Simulation summary

## Au3TaTe4 (space group P-43m)
hybrid DFT (HSE06) results
calculated least direct gap: 1.97 eV

## KFeS2 (space group C2/c)
hybrid DFT (HSE06) results
calculated least direct gap: 2.63 eV